First-principles data

CHO2⁻ binding to [Ce(H2O)8]³⁺ in water (giving [Ce(CHO2)(H2O)7]²⁺ + H2O), ligand, in any protonation state: formate | r2SCAN-D4/SMD//B3LYP-D4 with 12 explicit outer waters (remark: the same calculation in ωB97M-V/SMD missed its lab check; the method's mean absolute error on like measurements is 2.9 log units; Ce's f orbital was held fixed, which can move it by several kJ/mol) | lg K for complex formation at 25 °C: 2.4